{"compound": "In2Mo2O7(SeO3)2·H2O", "space_group": "C2/c", "method": "r2SCAN + SOC", "magnitude of the valence-band spin splitting [meV]": 0.00, "valence-band linear Rashba/Dresselhaus spin-splitting coefficient [eV Å]": 0.00, "conduction-electron spin splitting [meV]": 0.00, "conduction-band spin-splitting coefficient α [eV Å]": 0.00}
{"compound": "LiBa2AlO4", "space_group": "P2_1/m", "method": "r2SCAN + SOC", "magnitude of the valence-band spin splitting [meV]": 0.00, "valence-band linear Rashba/Dresselhaus spin-splitting coefficient [eV Å]": 0.00, "conduction-electron spin splitting [meV]": 0.00, "conduction-band spin-splitting coefficient α [eV Å]": 0.00}
{"compound": "ZnGeTeO6", "space_group": "P312", "method": "r2SCAN + SOC", "magnitude of the valence-band spin splitting [meV]": 0.00, "conduction-electron spin splitting [meV]": 0.00}
{"compound": "ScAsSe", "space_group": "Pnma", "method": "r2SCAN + SOC", "magnitude of the valence-band spin splitting [meV]": 0.00, "valence-band linear Rashba/Dresselhaus spin-splitting coefficient [eV Å]": 0.00, "conduction-electron spin splitting [meV]": 0.00, "conduction-band spin-splitting coefficient α [eV Å]": 0.00}